r²SCAN+rVV10//rev-vdW-DF2 gives the surface reaction CH₂C(O)CHC(CH)O* + O* ⟶ CH₂C(O)CHC(C)O* + OH* on the Mo(321) slab (remark: the same calculation in rev-vdW-DF2 missed its lab check) a reaction barrier referenced to the separately adsorbed reactants of 1.27 eV.
rev-vdW-DF2 predicts that the reaction W(N(CH3)2)* + H* → W* + HN(CH3)2* on W(110) (remark: this method missed its lab check; the saddle is only one stage's, and another may be higher; DFT didn't follow the whole path) has a reaction barrier referenced to the separately adsorbed reactants of 1.22 eV.